{"compound": "YPd4Zn8", "space_group": "C2/m", "system": "neutral Zn vacancy (site 2 of 4), 26-atom cell, from the pure elements", "method": "HSE06 hybrid DFT", "remark": "doubtful: it includes the strain energy of another functional's geometry", "E_form [eV]": 0.94}
{"compound": "Ag8Cu", "space_group": "P-31m", "system": "neutral Ag vacancy (next to 9 Ag and 3 Cu), 27-atom cell, Cu-rich", "method": "HSE06 hybrid DFT", "remark": "doubtful: it includes the strain energy of another functional's geometry", "E_form [eV]": 0.72}
{"compound": "AsGa4P3", "space_group": "Pm, no. 6", "system": "neutral Va_P (site 2 of 6), 32-site supercell, all Δμ = 0 relative to the elemental phases", "method": "r2SCAN meta-GGA", "E_form [eV]": 3.48}
{"compound": "MnS2", "system": "neutral Mn vacancy in a sheet, 36-atom cell, Mn-rich", "method": "mBEEF", "remark": "doubtful: it includes the strain energy of another functional's geometry", "E_form [eV]": 5.78}
{"compound": "AsPdY", "space_group": "P4/nmm, no. 129", "system": "neutral N_i, 24-site supercell, all Δμ = 0 relative to the elemental phases", "method": "r2SCAN+SOC", "remark": "doubtful: it includes the strain energy of another functional's geometry", "E_form [eV]": 0.83}
{"compound": "Mg3Ru2Ga3", "space_group": "P-62m", "system": "neutral Ru vacancy, 24-atom cell, from the pure elements", "method": "r2SCAN meta-GGA", "E_form [eV]": 0.80}
{"compound": "Nb3MoS7Se", "space_group": "R3m", "system": "neutral Se interstitial, 36-atom cell, from the pure elements", "method": "r2SCAN+rVV10", "remark": "doubtful: the cells may differ in a second way, such as a distortion that only some of them made, so their differences needn't come from the stated change", "E_form [eV]": 2.03}
{"compound": "Fe3H4O2F8", "space_group": "C2/m", "system": "neutral O vacancy, 34-atom cell, from the pure elements", "method": "DFT-LDA", "remark": "not the ground state; doubtful: it includes the strain energy of another functional's geometry", "E_form [eV]": 4.42}
{"compound": "Ag2STe", "space_group": "Cmc2_1, no. 36", "system": "neutral Va_Ag (next to 3 Ag, 1 S and 2 Te), 32-site supercell, all Δμ = 0 relative to the elemental phases", "method": "r2SCAN meta-GGA", "E_form [eV]": -0.01}
{"compound": "AgAs3La2Rh4", "space_group": "P-4m2, no. 115", "system": "neutral Va_Rh (site 1 of 3), 30-site supercell, all Δμ = 0 relative to the elemental phases", "method": "DFT (PBEsol)", "remark": "doubtful: it relaxed to a cell whose proportions differ from the given one's by over 8%", "E_form [eV]": 1.41}
{"compound": "Al2GaInN4", "space_group": "P3m1, no. 156", "system": "neutral Va_N (site 5 of 8), 48-site supercell, all Δμ = 0 relative to the elemental phases", "method": "MACE-MPA-0 (machine-learned potential)", "E_form [eV]": 4.46}
{"compound": "CoGeMn", "space_group": "P31m, no. 157", "system": "neutral Va_Ge (next to 3 Co and 6 Mn), 27-site supercell, all Δμ = 0 relative to the elemental phases", "method": "DFT (PBEsol)", "E_form [eV]": 2.98}
{"compound": "Cu8In3Sn", "space_group": "Cm, no. 8", "system": "neutral N_i, 36-site supercell, all Δμ = 0 relative to the elemental phases", "method": "HSE06 hybrid DFT", "remark": "doubtful: it includes the strain energy of another functional's geometry", "E_form [eV]": 3.05}
{"compound": "Mo3S6Se2Sn", "space_group": "P3m1, no. 156", "system": "neutral Va_Mo (site 3 of 3), 36-site supercell, all Δμ = 0 relative to the elemental phases", "method": "PET-OMat-S (machine-learned potential)", "remark": "doubtful: it includes the strain energy of another functional's geometry", "E_form [eV]": 5.10}
{"compound": "Cd5S6SeZn2", "space_group": "R3m, no. 160", "system": "neutral Zn_Cd (site 3 of 5), 42-site supercell, all Δμ = 0 relative to the elemental phases", "method": "HSE06 hybrid DFT", "remark": "doubtful: it includes the strain energy of another functional's geometry", "E_form [eV]": -0.36}
{"compound": "ScPdCuSn", "space_group": "F-43m", "system": "neutral Pd-on-Cu antisite, 32-atom cell, from the pure elements", "method": "MACE-MPA-0 (machine-learned potential)", "E_form [eV]": -1.06}
{"compound": "BaCF2MnO3", "space_group": "P6_3/m, no. 176", "system": "neutral Va_Mn, 48-site supercell, all Δμ = 0 relative to the elemental phases", "method": "GAM", "remark": "doubtful: it includes the strain energy of another functional's geometry", "E_form [eV]": 3.91}
{"compound": "Be17Ta2", "space_group": "R-3m", "system": "neutral Be-on-Ta antisite, 38-atom cell, Ta-rich", "method": "DFT (PBEsol)", "E_form [eV]": 2.66}
{"compound": "Zr5C4N", "space_group": "Immm", "system": "neutral Zr vacancy (site 3 of 3), 30-atom cell, from the pure elements", "method": "optB86b-vdW", "remark": "doubtful: it includes the strain energy of another functional's geometry", "E_form [eV]": 7.86}
{"compound": "CuLaNiY", "space_group": "Amm2, no. 38", "system": "neutral Ni_Cu, 24-site supercell, all Δμ = 0 relative to the elemental phases", "method": "r2SCAN meta-GGA", "E_form [eV]": -0.25}
{"compound": "Si3CGe2", "space_group": "Cm", "system": "neutral Si vacancy (site 2 of 3), 36-atom cell, from the pure elements", "method": "r2SCAN meta-GGA", "E_form [eV]": 3.12}
{"compound": "TiS2I2", "space_group": "C2/m", "system": "neutral Ti-on-I antisite, 30-atom cell, from the pure elements", "method": "r2SCAN+D3(BJ)-ATM", "E_form [eV]": 1.26}
{"compound": "Ti8N4O", "space_group": "P-4m2", "system": "neutral Ti vacancy (next to 1 N and 2 O), 26-atom cell, from the pure elements", "method": "revTPSS", "remark": "doubtful: it includes the strain energy of another functional's geometry", "E_form [eV]": 2.77}
{"compound": "Nb2Se2Te4W", "space_group": "P3m1, no. 156", "system": "neutral W_Te (site 3 of 4), 36-site supercell, all Δμ = 0 relative to the elemental phases", "method": "r2SCAN+rVV10", "E_form [eV]": 3.54}
{"compound": "HfN4TaZr2", "space_group": "P3m1, no. 156", "system": "neutral Va_Zr (site 2 of 2), 32-site supercell, all Δμ = 0 relative to the elemental phases", "method": "HSE06 hybrid DFT", "remark": "doubtful: it includes the strain energy of another functional's geometry", "E_form [eV]": 3.79}
{"compound": "TiTe", "space_group": "P4/nmm", "system": "neutral Te vacancy, 32-atom cell, Ti-rich", "method": "BEEF-vdW", "remark": "doubtful: it includes the strain energy of another functional's geometry", "E_form [eV]": 1.03}
{"compound": "SSe3W2", "space_group": "P3m1, no. 156", "system": "neutral W_i, 48-site supercell, all Δμ = 0 relative to the elemental phases", "method": "PET-OMat-S (machine-learned potential)", "remark": "doubtful: it includes the strain energy of another functional's geometry", "E_form [eV]": 5.36}
{"compound": "C2Ge4Si5Sn", "space_group": "P1, no. 1", "system": "neutral Va_Si (site 3 of 5), 24-site supercell, all Δμ = 0 relative to the elemental phases", "method": "r2SCAN meta-GGA", "E_form [eV]": 1.66}
{"compound": "Cu4InSb", "space_group": "F-43m, no. 216", "system": "neutral Sb_Cu, 24-site supercell, all Δμ = 0 relative to the elemental phases", "method": "HSE06 hybrid DFT", "remark": "doubtful: it includes the strain energy of another functional's geometry", "E_form [eV]": 1.32}
{"compound": "Al2MnWO8", "space_group": "Cmmm", "system": "neutral Al-on-W antisite, 48-atom cell, from the pure elements", "method": "rMS-RPBEl", "remark": "doubtful: it includes the strain energy of another functional's geometry", "E_form [eV]": 2.21}
{"compound": "AsCo5Cr", "space_group": "P4/mmm, no. 123", "system": "neutral Cr_As, 28-site supercell, all Δμ = 0 relative to the elemental phases", "method": "r2SCAN meta-GGA", "remark": "doubtful", "E_form [eV]": 2.55}
{"compound": "Hf3Se8Ti", "system": "neutral Va_Se (site 4 of 4) in a sheet, 36-site supercell, all Δμ = 0 relative to the elemental phases", "method": "WC", "remark": "doubtful: it includes the strain energy of another functional's geometry", "E_form [eV]": 2.80}